Calculated properties

We ran r2SCAN meta-GGA on a neutral oxygen monovacancy (6-fold site) in InCa6O8 (Fm-3m) (relative to the pure elements, supercell of 30 atoms) and found that its formation energy is 2.91 eV.
When a neutral magnesium-on-platinum antisite (site 5 of 5) in Pt12ScMg3 (P4/mmm) (relative to the pure elements, supercell of 32 atoms) is calculated with r²SCAN-L (remark: doubtful: it includes the strain energy of another functional's geometry), the formation energy is -1.07 eV.
We ran HSE06 hybrid DFT on a neutral niobium monovacancy in Sn3Nb2Zr3 (P6_3/mcm) (relative to the pure elements, supercell of 32 atoms) (remark: doubtful: it includes the strain energy of another functional's geometry) and found that its formation energy is 1.95 eV.
We ran PET-OMat-S (machine-learned potential) on a neutral Y-on-Bi antisite in YNiBi (I-4m2) (under +2% of biaxial strain in the (001) plane, 24-atom cell, from the pure elements) and found that its formation energy is 2.44 eV.
We ran GGA-PBEsol on a neutral Sb-on-In antisite in InSb2O4Br (P4/mmm) (32-atom cell, from the pure elements) and found that its formation energy is 1.67 eV.
When a neutral strontium monovacancy (next to 4 Au and 8 Ge) in AuSr2Ge3 (Fmmm) (relative to the pure elements, supercell of 24 atoms) is calculated with r2SCAN meta-GGA, the formation energy is 3.37 eV.
We ran MACE-MPA-0 (machine-learned potential) on a neutral Sc vacancy (13-fold site) in Sc4NiIn3 (P4/mmm) (32-atom cell, from the pure elements) and found that its formation energy is 1.85 eV.
We ran MACE-MPA-0 (machine-learned potential) on a neutral nickel-on-zinc antisite in Zn2NiRh (P4/mmm) (relative to the pure elements, supercell of 32 atoms) and found that its formation energy is 1.11 eV.